Simulation summary

compound  symmetry  system  method  remark  calculated E_gap (HOMO-LUMO) [eV]
W3Se2Te4  P-6m2, hexagonal  neutral W-site vacancy (next to 6 Te), 36-site supercell  r²SCAN+rVV10  -  0.000
ordered Ba0.5Ca0.5S  P63/mmc, hexagonal  Na incorporated on the Ca sublattice, 1 in every 8 substituted  HSE06  -  0.000
ordered InP0.375Sb0.625  R3m, rhombohedral  -  HSE06  -  0.000
TiCoPtAl  R3m  neutral Pt-on-Co antisite, 32-atom cell  r2SCAN  doubtful: the moment doesn't fit the electron count, so bands are partly filled on this k-mesh  0.000